Simulation summary

Formula  Space group  System  Method  Result
PoTi (11-20) surface  P6₃/mmc  film 5.6 angstroms in thickness  r²SCAN  surface energy σ 0.5 J/m²
wolframite-type scandium orthotantalate  P2/c  substitutional Hf on the Ta site (Hf_Ta), 12.5% Hf substitution  OFR2  total spin magnetic moment of the cell 0.997 μB; maximum atom-resolved spin moment 0.119 μB